When the (H(i) + H(i)) complex in 2H-moly disulfide (2H polytype, at the measured lattice, charge 0, Ci symmetry) is calculated with r²SCAN, the H–H bond length at the defect is 0.750 Å and the total magnetic moment (spin contribution) is 0 Bohr magnetons.